Calculated properties

Crystal; Symmetry; Method; Remark; Average distance from the In site to its 4 nearest neighbors [Å]
In3As2Sb; Cm; DFT (r2SCAN); -; 2.713
NaInI2O6; Pc; DFT-PBEsol; doubtful: the cell's symmetry or starting geometry may have kept it from a lower structure; 2.078